First-principles data

With SCAN, we obtain for α-PbO2-type SnO2 a strong-absorption edge at α = 10 × 10⁴ cm⁻¹ of 4.068 eV, an optical reflectivity at a wavelength of 589 nm of 13.13 %, an optical constant n at 589 nm of 2.136, a 589 nm extinction coefficient of 0.030, an optical constant n at 193 nm of 2.278 and a 193 nm extinction coefficient of 0.607. In experiments on SnO2 (rutile, P42/mnm), the refractive index is 2.006.

With DFT-HSE06, we obtain for BeCu2GeS4 (#82) a strong-absorption edge at α = 10 × 10⁴ cm⁻¹ of 3.134 eV, an optical reflectivity at a wavelength of 589 nm of 20.51 %, an optical constant n at 589 nm of 2.656, a 589 nm extinction coefficient of 0.000, an optical constant n at 193 nm of 2.856 and a 193 nm extinction coefficient of 1.406.

With DFT-r2SCAN, we obtain for CaTiPb2O6 (#216) a strong-absorption edge at α = 10 × 10⁴ cm⁻¹ of 3.574 eV, an optical reflectivity at a wavelength of 589 nm of 19.43 %, an optical constant n at 589 nm of 2.576, a 589 nm extinction coefficient of 0.000, an optical constant n at 193 nm of 1.961 and a 193 nm extinction coefficient of 1.488.

Calculations on SrSbAsO6 (P312) with DD-RSH-CAM yield a strong-absorption edge at α = 10 × 10⁴ cm⁻¹ of 7.564 eV, an optical reflectivity at a wavelength of 589 nm of 6.650 %, an optical constant n at 589 nm of 1.695, a 589 nm extinction coefficient of 0.000, an optical constant n at 193 nm of 1.883 and a 193 nm extinction coefficient of 0.000.

Calculations on HfSn4S4Se6 (#156) with rev-vdW-DF2 yield a strong-absorption edge at α = 10 × 10⁴ cm⁻¹ of 1.636 eV, an optical reflectivity at a wavelength of 589 nm of 38.43 %, an optical constant n at 589 nm of 3.929, a 589 nm extinction coefficient of 1.109, an optical constant n at 193 nm of 1.446 and a 193 nm extinction coefficient of 2.401.

With DFT-HSE06, we obtain for KIrF6 (#166) a strong-absorption edge at α = 10 × 10⁴ cm⁻¹ of 4.607 eV, an optical reflectivity at a wavelength of 589 nm of 4.495 %, an optical constant n at 589 nm of 1.471, a 589 nm extinction coefficient of 0.234, an optical constant n at 193 nm of 1.456 and a 193 nm extinction coefficient of 0.130.

With SCAN0, we obtain for Ba2SH2 (#139) a strong-absorption edge at α = 10 × 10⁴ cm⁻¹ of 4.917 eV, an optical reflectivity at a wavelength of 589 nm of 11.78 %, an optical constant n at 589 nm of 2.045, a 589 nm extinction coefficient of 0.000, an optical constant n at 193 nm of 2.676 and a 193 nm extinction coefficient of 0.762.

With DFT-HSE06, we obtain for chalcopyrite ZnSnP2 a strong-absorption edge at α = 10 × 10⁴ cm⁻¹ of 2.674 eV, an optical reflectivity at a wavelength of 589 nm of 29.38 %, an optical constant n at 589 nm of 3.362, a 589 nm extinction coefficient of 0.131, an optical constant n at 193 nm of 1.968 and a 193 nm extinction coefficient of 2.757.

Calculations on Rb2Na2Au2SbP (Pm) with DFT-PBEsol yield a strong-absorption edge at α = 10 × 10⁴ cm⁻¹ of 1.409 eV, an optical reflectivity at a wavelength of 589 nm of 39.70 %, an optical constant n at 589 nm of 3.765, a 589 nm extinction coefficient of 1.506, an optical constant n at 193 nm of 1.047 and a 193 nm extinction coefficient of 1.321.

With DFT-HSE06, we obtain for Sc2SiO5 (Pnma) a strong-absorption edge at α = 10 × 10⁴ cm⁻¹ of 6.593 eV, an optical reflectivity at a wavelength of 589 nm of 7.937 %, an optical constant n at 589 nm of 1.784, a 589 nm extinction coefficient of 0.000, an optical constant n at 193 nm of 2.307 and a 193 nm extinction coefficient of 0.036. Experiment gives Sc2SiO5 (monoclinic C2/c) a refractive index of 1.84 (single crystal, middle principal value).

Calculations on Na2HF (P4/mmm) with DFT-HSE06 yield a strong-absorption edge at α = 10 × 10⁴ cm⁻¹ of 6.368 eV, an optical reflectivity at a wavelength of 589 nm of 3.355 %, an optical constant n at 589 nm of 1.448, a 589 nm extinction coefficient of 0.000, an optical constant n at 193 nm of 2.026 and a 193 nm extinction coefficient of 0.193.

Calculations on NaGaTe2 (#115) (-0.5% (001) biaxial strain) with PBE0 yield a strong-absorption edge at α = 10 × 10⁴ cm⁻¹ of 3.581 eV, an optical reflectivity at a wavelength of 589 nm of 19.25 %, an optical constant n at 589 nm of 2.559, a 589 nm extinction coefficient of 0.104, an optical constant n at 193 nm of 2.553 and a 193 nm extinction coefficient of 1.646.

With DFT-HSE06, we obtain for Zn2Hg2SSe3 (#113) a strong-absorption edge at α = 10 × 10⁴ cm⁻¹ of 2.429 eV, an optical reflectivity at a wavelength of 589 nm of 22.20 %, a 589 nm extinction coefficient of 0.334, an optical constant n at 193 nm of 2.735 and a 193 nm extinction coefficient of 1.741.

With DFT-r2SCAN, we obtain for Na2AlH5 (#123) (+3.6% (110) biaxial strain) a strong-absorption edge at α = 10 × 10⁴ cm⁻¹ of 5.193 eV, an optical reflectivity at a wavelength of 589 nm of 7.589 %, an optical constant n at 589 nm of 1.760, a 589 nm extinction coefficient of 0.000, an optical constant n at 193 nm of 2.607 and a 193 nm extinction coefficient of 0.847.

With DFT-r2SCAN, we obtain for Zn4SnGeO8 (#12) a strong-absorption edge at α = 10 × 10⁴ cm⁻¹ of 3.925 eV, an optical reflectivity at a wavelength of 589 nm of 12.08 %, an optical constant n at 589 nm of 2.065, a 589 nm extinction coefficient of 0.011, an optical constant n at 193 nm of 2.174 and a 193 nm extinction coefficient of 0.471.

With LAK, we obtain for CO2 (P42/mnm) (at 4 GPa) a strong-absorption edge at α = 10 × 10⁴ cm⁻¹ of 8.528 eV, an optical reflectivity at a wavelength of 589 nm of 5.495 %, an optical constant n at 589 nm of 1.612, a 589 nm extinction coefficient of 0.000, an optical constant n at 193 nm of 1.838 and a 193 nm extinction coefficient of 0.000. When CO2 (solid, Pa-3) at ambient pressure is measured, the refractive index is 1.41 (at 589 nm).

With sX-LDA, we obtain for CsInBiH (P3m1) (+1% biaxial strain in the (0001) plane) a strong-absorption edge at α = 10 × 10⁴ cm⁻¹ of 1.563 eV, an optical reflectivity at a wavelength of 589 nm of 32.86 %, an optical constant n at 589 nm of 3.445, a 589 nm extinction coefficient of 0.875, an optical constant n at 193 nm of 0.738 and a 193 nm extinction coefficient of 1.619.

Calculations on PbHfS3 (#148) with DFT-HSE06 yield a strong-absorption edge at α = 10 × 10⁴ cm⁻¹ of 2.793 eV, an optical reflectivity at a wavelength of 589 nm of 26.43 %, an optical constant n at 589 nm of 3.116, a 589 nm extinction coefficient of 0.000, an optical constant n at 193 nm of 1.859 and a 193 nm extinction coefficient of 1.548.

With DFT-HSE06, we obtain for Pb3Be3S2Se4 (Cm) (+1.5% uniaxial strain along [010]) a strong-absorption edge at α = 10 × 10⁴ cm⁻¹ of 2.522 eV, an optical constant n at 193 nm of 1.970 and a 193 nm extinction coefficient of 2.049.

With mTASK, we obtain for PtGe2O4 (#14) a strong-absorption edge at α = 10 × 10⁴ cm⁻¹ of 3.005 eV, an optical reflectivity at a wavelength of 589 nm of 18.64 %, an optical constant n at 589 nm of 2.501, a 589 nm extinction coefficient of 0.200, an optical constant n at 193 nm of 2.288 and a 193 nm extinction coefficient of 0.969.

Calculations on SrCa4MgSe6 (#12) with MS2 yield a strong-absorption edge at α = 10 × 10⁴ cm⁻¹ of 3.588 eV, an optical reflectivity at a wavelength of 589 nm of 17.82 %, an optical constant n at 589 nm of 2.461, a 589 nm extinction coefficient of 0.000, an optical constant n at 193 nm of 2.268 and a 193 nm extinction coefficient of 1.753.

Calculations on CsKTeF6 (#149) (strained +3.6% in shear between [0001] and [11-20]) with DFT-HSE06 yield a strong-absorption edge at α = 10 × 10⁴ cm⁻¹ of 5.549 eV, an optical reflectivity at a wavelength of 589 nm of 3.564 %, an optical constant n at 589 nm of 1.466, a 589 nm extinction coefficient of 0.000, an optical constant n at 193 nm of 1.048 and a 193 nm extinction coefficient of 1.239.

With DFT-HSE06, we obtain for CdAs2 (#98) (+2% (110) biaxial strain) a strong-absorption edge at α = 10 × 10⁴ cm⁻¹ of 2.114 eV, an optical reflectivity at a wavelength of 589 nm of 37.07 %, an optical constant n at 589 nm of 4.058, a 589 nm extinction coefficient of 0.458, an optical constant n at 193 nm of 1.437 and a 193 nm extinction coefficient of 2.222.

With DFT-HSE06, we obtain for TlAlPo2 (#140) (+4.5% (001) biaxial strain) a strong-absorption edge at α = 10 × 10⁴ cm⁻¹ of 1.931 eV, an optical reflectivity at a wavelength of 589 nm of 35.67 %, an optical constant n at 589 nm of 3.831, a 589 nm extinction coefficient of 0.696, an optical constant n at 193 nm of 1.482 and a 193 nm extinction coefficient of 2.169.

With DFT-r2SCAN, we obtain for Sb2S3 (#167) (P = 1.5 GPa) a strong-absorption edge at α = 10 × 10⁴ cm⁻¹ of 1.852 eV, an optical reflectivity at a wavelength of 589 nm of 41.21 %, an optical constant n at 589 nm of 4.429, a 589 nm extinction coefficient of 0.812, an optical constant n at 193 nm of 1.104 and a 193 nm extinction coefficient of 1.851. In the lab, Sb2S3 (Pnma) at ambient pressure shows a refractive index of 3.308 (at 1550 nm, crystalline state, ellipsometry).

Calculations on Y2ScInN4 (#119) with HLE17 yield a strong-absorption edge at α = 10 × 10⁴ cm⁻¹ of 2.149 eV, an optical reflectivity at a wavelength of 589 nm of 31.18 %, an optical constant n at 589 nm of 3.472, a 589 nm extinction coefficient of 0.426, an optical constant n at 193 nm of 1.780 and a 193 nm extinction coefficient of 1.368.

With r2SCAN+D3(BJ), we obtain for AlSCl (#160) (ε = +1.6% along [11-20], all other strain components zero) a strong-absorption edge at α = 10 × 10⁴ cm⁻¹ of 5.542 eV, an optical reflectivity at a wavelength of 589 nm of 11.43 %, an optical constant n at 589 nm of 2.021, a 589 nm extinction coefficient of 0.000, an optical constant n at 193 nm of 3.176 and a 193 nm extinction coefficient of 1.169.

With rMS-RPBEl, we obtain for La4HfZrO10 (#38) a strong-absorption edge at α = 10 × 10⁴ cm⁻¹ of 5.184 eV, an optical reflectivity at a wavelength of 589 nm of 11.75 %, an optical constant n at 589 nm of 2.043, a 589 nm extinction coefficient of 0.000, an optical constant n at 193 nm of 2.380 and a 193 nm extinction coefficient of 1.090.

Calculations on MgGeP2 (I-42d) with DFT-HSE06 yield a strong-absorption edge at α = 10 × 10⁴ cm⁻¹ of 2.905 eV, an optical reflectivity at a wavelength of 589 nm of 27.54 %, an optical constant n at 589 nm of 3.209, a 589 nm extinction coefficient of 0.000, an optical constant n at 193 nm of 1.984 and a 193 nm extinction coefficient of 2.563.

With MVS, we obtain for HfO2 (#205) a strong-absorption edge at α = 10 × 10⁴ cm⁻¹ of 5.704 eV, an optical reflectivity at a wavelength of 589 nm of 13.48 %, an optical constant n at 589 nm of 2.161, a 589 nm extinction coefficient of 0.000, an optical constant n at 193 nm of 3.200 and a 193 nm extinction coefficient of 1.206. In experiments on HfO2 (phase not stated), the refractive index is 1.95 (infrared).

Calculations on ZnGeP2 (Fdd2) with DFT-HSE06 yield a strong-absorption edge at α = 10 × 10⁴ cm⁻¹ of 2.907 eV, an optical reflectivity at a wavelength of 589 nm of 28.94 %, an optical constant n at 589 nm of 3.328, an optical constant n at 193 nm of 2.221 and a 193 nm extinction coefficient of 2.793. Measurements on ZnGeP2 (chalcopyrite, I-42d) find a refractive index of 3.09.

With DFT-HSE06, we obtain for Li2AgF3 (#164) (P = 3 GPa) a strong-absorption edge at α = 10 × 10⁴ cm⁻¹ of 5.688 eV, an optical reflectivity at a wavelength of 589 nm of 4.993 %, an optical constant n at 589 nm of 1.575, a 589 nm extinction coefficient of 0.000, an optical constant n at 193 nm of 1.784 and a 193 nm extinction coefficient of 0.425.